PET-MAD-S 1.6 (machine-learned potential) gives the (100) surface of NiAl2 (space group I4/mmm) (4.0 Å film) a γ_surf of 1.64 J/m².